Simulation summary

Within DFT-PBEsol, KYOS (space group Pmm2) is found to have a total (electronic + ionic) dielectric constant of 6.8.
Within HSE06@PBE, AgZn2GaS4 (space group Pmn21) is found to have a calculated energy band gap of 2.82 eV.